DFT results

According to r²SCAN+rVV10, Ni<sub>2</sub>Ta<sub>6</sub>C<sub>3</sub>S<sub>6</sub> [R-3m, No. 166] has a net magnetization of 0.00 μ_B/atom.

At the r2SCAN level, La<sub>2</sub>AlO<sub>3</sub>N [Cmcm, No. 63] shows a net magnetization of 0.00 μ_B/atom.

At the r²SCAN+rVV10 level, BaCuScS3 [Cmcm] shows a cell volume per atom of 21.1 Å3/atom.

At the r²SCAN+U level, Bi<sub>2</sub>NiCrO<sub>6</sub> (bismuth nickel chromium oxide) [R3, No. 146] shows a net magnetization of 0.40 μ_B/atom.

According to r²SCAN+U, Mn2Ge3O8 [C2/m] has an enthalpy of formation of -1.97 eV per atom.

According to r2SCAN, K<sub>2</sub>SrWO<sub>5</sub> (potassium strontium tungsten oxide) [C2, No. 5] has a density of 4.40 g/cc, a decomposition energy ΔE<sub>d</sub> (compound minus competing phases) of 115 meV per atom and an atomisation energy per atom of 5.25 eV per atom.

At the PBE level, K<sub>3</sub>Bi<sub>4</sub>As<sub>3</sub> (potassium bismuth arsenide) [P-3, No. 147] shows a net magnetization of 0.00 μ_B/atom.

According to PBEsol, at 300 K with vibrations, CaYO2(NO2) [Cmm2] has a mean atomic volume at T = 300 K from the PBEsol functional with lattice vibrations of 14.76 Å3/atom.